Computed values

- Pd9PtNb2 (P4/mmm, #123), V_Nb^{×} center, simulation box of 24 atoms: PBEsol (remark: doubtful) D(E) averaged from about 0.4 eV below to about 0.4 eV above E_F 0.850 states/eV per atom
- AuLaSrGe (F-43m, #216), (110) surface, 7.9 Å thick film: HSE06 D(E) averaged from about 0.2 eV below to about 0.2 eV above E_F 0.164 states/eV per atom
- Mo8V (I4/mmm, #139), Vac_Mo^{×} center (next to 6 Mo and 2 V), simulation box of 27 atoms: r2SCAN D(E) averaged from about 0.4 eV below to about 0.4 eV above E_F 0.703 states/eV per atom
- CuAu8 (I4/mmm, #139), O_i^{×} center, Cu-rich limit, 27-atom supercell: r2SCAN formation enthalpy 1.05 eV
- NbHfN2 (Pbcm, #57), (100) surface, 12.2 Å thick film: HSE06 (remark: doubtful: it includes the strain energy of another functional's geometry) surface formation energy 2.55 J/m^2
- NbTa5Si4 (P4/m, #83): PBEsol cell volume per atom 15.5 Å³/atom
- CaRuBN (P4/nmm): HSE06 (remark: doubtful: it includes the strain energy of another functional's geometry) formation energy -0.67 eV atom⁻¹
- AlPtLi2 (F-43m, #216), (110) surface, 12.7 Å thick film: r2SCAN+SOC surface formation energy 1.14 J/m^2
- RhBiBr6, free-standing 2D crystal: HSE03 CBM depth below vacuum 4.56 eV
- GeSiC3 (Cm), neutral C vacancy (site 3 of 6), 30-atom cell, from the pure elements: LDA (remark: doubtful: it includes the strain energy of another functional's geometry) formation enthalpy -1.51 eV
- GeS, free-standing 2D crystal: LDA (remark: doubtful) CBM depth below vacuum 4.25 eV
- CdZn3Mn3Sc2 (Cm, #8): SevenNet-0 (machine-learned potential) formation energy -0.16 eV atom⁻¹